Simulation summary

r²SCAN run on Sc3O2N [Immm] finished: field gradient Vzz (O) = -0.35 ×10²¹ V/m², field gradient's asymmetry (O) = 0.53, quadrupole coupling size (O) = 0.215 MHz, highest NQR line (O) = 0.061 MHz, field gradient Vzz (N) = 0.61 ×10²¹ V/m², field gradient's asymmetry (N) = 0.72
r²SCAN run on Y3SnS2 [P-3m1, #164] finished: volume = 23.8 Å³ per atom